Computed values

formula & system & functional & remark & base-10 logarithm of the reverse rate constant (s⁻¹) including zero-point energy at 125 °C & base-10 logarithm of the reverse rate constant (s⁻¹) including zero-point energy at 400 °C \\
\hline
a Si dangling bond (backed by three C) near the interface of nitrided SiO2 on the polar faces of 4H-SiC & 0.7 Å into the 4H-SiC from interface 1, the Si face, (0001), of 4H-SiC against nitrided SiO2, total charge 0, reaction: Si• + HCl → Si-Cl + H & r2SCAN+rVV10 + transition-state theory with a kT/h prefactor & one path at one site in one model; not checked against measurements & 4.3 & 8.1 \\